## Si₃N₄ (silicon nitride), recoil event initiated on the nitrogen sublattice, β-Si₃N₄ structure, PKA off the threefold axes with 3 Si neighbors, 182-atom supercell, 0 K, recoil direction [0.1 -0.05 -0.05 1], 38° from the direction to a bonded neighbor, impact parameter 1.1 Å with the Si atom 1.4 Å ahead, single trajectory, PKA energy 20.6 eV
r2SCAN molecular dynamics results
time to peak potential energy: 43.8 fs
recoil atom displacement at peak potential energy: 2.47 Å
minimum N–N distance reached in the cell: 1.35 Å
d_min(N–Si) reached in the cell: 1.32 Å
minimum Si–Si distance reached in the cell: 2.54 Å

## N on O's site in amorphous In-Ga-Zn oxide (In:Ga:Zn = 1:1:4)
DD-PBE0 results
remark: a learned potential made the glass; not checked against measurements, and a related check on crystals missed; the sites that gave a value needn't be typical
standard deviation over sites of the reaction energy for filling the O vacancy from ½N₂ (charge 0 when empty, -1 when filled, Fermi level at the CBM): 0.60 eV
standard deviation over sites of the reaction energy for filling the O vacancy from ½N₂ (charge +2 when empty, -1 when filled, Fermi level at the CBM): 0.51 eV

## H-terminated Si(111) (one H per surface Si atom), etch step (*Si)GeH3 + H(g) → *Si• + GeH4(g) (H• breaking the last Ge-Si back bond, from the Ge side), simulation box with 1.15 nm² in-plane area
HSE06-D3(BJ)//r2SCAN+rVV10 results
remark: this method missed its lab check on barriers; no saddle was found; semilocal DFT tends to lower or remove radicals' barriers
maximum energy increase from any state to any later state along the reaction path, counting desorption: 0.29 eV

## Cu (copper) [Fm-3m], cleavage along a (111) plane doped with S at Cu sites, 1 S per 4 primitive in-plane unit cells (planar density 4.52 × 10¹⁴ cm⁻²), electrically neutral cell, fracture plane between layers initially 2.06 Å apart
PBEsol on rescaled r2SCAN geometries results
remark: not checked against measurements
relaxed work of separation W_sep (both surfaces combined): 2.32 J m-2

## parallel-aligned 2L InSe under interlayer sliding from AbbA-BccB to AbbA-CaaC stacking, biaxially strained by +1%, stacking written from the bottom layer up, anion sites capitalized
rev-vdW-DF2 results
remark: not checked against measurements; sensitive to the choice of valence shells
interlayer BE: 15.86 meV/Å²
activation energy for interlayer sliding: 21.18 meV per unit cell
area-normalized sliding barrier: 1.473 meV/Å²
interlayer shear strength: 316 MPa

## SiH(PH₃)⁺ formation from gas-phase SiH₂(PH₃) (e⁻ + SiH₂(PH₃) → SiH(PH₃)⁺ + H + 2e⁻)
PBE0-D3(BJ)//ωB97X-D3(BJ) results
remark: not checked against measurements
thermochemical reaction threshold ΔE(0 K): 10.11 eV

## VAl₃ (vanadium trialuminide) [I4/mmm], (101) surface, outer planes as cut: Al/Al/Al/V at depths of 0.0/0.9/1.7/2.6 Å, axes: 3.8 × 3.8 × 8.3 Å
RPBE//rev-vdW-DF2 results
remark: not checked against measurements
E_surf (at mid-range chemical potentials): 1.56 J m-2

## zinc-blende indium phosphide [F-43m], Ta_In defect, neutral defect with 2 unpaired electrons
HSE06 hybrid DFT results
remark: from a small supercell, whose images affect the defect strongly
Ta-P bond length (4 nearest P atoms): 2.46 Å
longitudinal force constant ΦL(Ta–P) for the 4 P atoms nearest to Ta: 8.3 eV/Å²

## thermal ALD of Co on Co(0001) using CoCl₂ and H₂O, doses: 10 Pa for 2 s then 100 Pa for 10 s, with 5 s purges
a mean-field microkinetic model on RPBE//rev-vdW-DF2 (worse than guessing on published processes) results
remark: this model missed its lab check; growth may be false or begin too cold, as the functionals may put it too far downhill; no growth of Co, with solid Co3O4 favoured; that may be false, as this functional puts deposition too far uphill
net growth per cycle of cobalt at a deposition temperature of 400 °C: 0.00 atoms/nm²

## clean NiAl(110) surface after uptake of 26.0 O atoms/nm², removal of one surface atom as NiO(g), periodic surface cell, 0.92 nm² in area
RPBE//r2SCAN+rVV10 results
remark: not checked against measurements; a rebuilt layer, which a real surface needn't reach; an upper bound
lowest removal energy found among the sites, with any ligands supplied by the surface: 5.83 eV

## a-InGaZnO₄ (cooling rate 270 K/ps), In atom (neighbours O at 2.06, 2.10, 2.12, 2.14 and 2.21 Å; nearest metal Ga at 3.08 Å; 5.08 Å from the defect) at an O vacancy (charge +1; the missing O was bonded to 1 In, 1 Ga and 2 Zn; nearest metals Ga at 1.7 Å, In at 2.4 Å, Zn at 2.4 Å, Zn at 2.9 Å and Zn at 3.4 Å)
LAK on r2SCAN geometries results
remark: a learned potential made the glass; the structure isn't a minimum in HSE06; this form is never the stable one in HSE06
integrated s spin density within the atom's PAW sphere: 0.002 electrons
p-projected spin density integrated over the atomic PAW sphere: 0.001 electrons
spin-up minus spin-down d occupation in the atom's PAW sphere: 0.001 electrons

## α-cristobalite SiO2(101) with 4.9 OCH3 per nm², aniline adsorbed, 1.63 nm² cell
optB88-vdW//r2SCAN+rVV10 results
remark: not checked against measurements
molecular adsorption energy (negative if bound): -0.74 eV

## bare Mo(110), reaction MoOCl4 → MoCl4* + O* at a full inhibitor layer of 3-hexyne (bound by hexyne → C6H9* + ½ H2; 3.3 per nm²), 1.54 nm² cell
r2SCAN+rVV10 results
remark: not checked against measurements
adsorbed-product state energy with respect to the isolated reactants: -2.66 eV

## cleavage of the Si–O bond in Si(CH₃)₃-OSi(OH)₃ (a model cluster for a silylated oxide or low-k dielectric) by aqueous H₂F₃⁻, 3 additional explicit water molecules, 1 M etchant, direct pathway without adduct formation
r2SCAN-D4/SMD//B3LYP-D4 results
remark: this method missed its lab check
ΔG‡ at 25 °C (maximum rise in G from the reactants or any prior minimum): 73.5 kJ/mol
log10 of the Eyring rate constant per bond (s⁻¹) at 25 °C and 1 M etchant: -0.1

## reaction Sc(acac)* → Sc* + acac* on Al/Sc-terminated Al3Sc(111), acac: acetylacetonate
RPBE//rev-vdW-DF2 results
remark: this method puts whole depositions too far uphill
reaction energy at infinite separation of the adsorbed species: 1.90 eV

## dissociative electron attachment to gas-phase GeOF₂ yielding GeOF⁻ + F
r2SCAN-D4//ωB97X-D3(BJ) results
remark: not checked against measurements
thermochemical reaction threshold ΔE(0 K): 1.29 eV